Simulation summary

ScTi₂GeN₂ in R-3m; DFT-r2SCAN; magnetization M: 0.0 μB per atom